## filled skutterudite CeRu4P12
DFT-PBEsol results
atomic volume: 15 Å³/atom